Calculations on CsGdO2 (space group R-3m) with r2SCAN yield an atomic volume of 19 A^3/atom.